With ωB97X-D3(BJ), we obtain for the gas-phase oxidative addition IrCl3 + HI → IrHCl3I a 298 K reaction entropy at 1 bar of -140.9 J/(mol K) and a ZPE contribution to the enthalpy of reaction of 9.5 kJ mol⁻¹. Calculations on the bimolecular gas-phase exchange ZrCl4 + GeH4 → ZrHCl3 + GeH3Cl with ωB97X-D3(BJ) yield a 298 K reaction entropy at 1 bar of 28.4 J/(mol K) and a ZPE contribution to the enthalpy of reaction of -0.8 kJ mol⁻¹. With ωB97X-D3(BJ), we obtain for the gas-phase reaction MoH2Cp2 + Si(OH)3(Si(OH)3) → MoH(Si(OH)3)Cp2 + SiH(OH)3 (second reactant: a molecular model of an oxygen vacancy, which is an Si-Si bond; surface modeled: silica) a 298 K reaction entropy at 1 bar of 3.4 J/(mol K) and a ZPE contribution to the enthalpy of reaction of 2.5 kJ mol⁻¹. With ωB97X-D3(BJ), we obtain for the gas-phase protolysis HfI4 + HCOOH → Hf(HCOO)I3 + HI a 298 K reaction entropy at 1 bar of -1.1 J/(mol K) and a ZPE contribution to the enthalpy of reaction of -13.7 kJ mol⁻¹.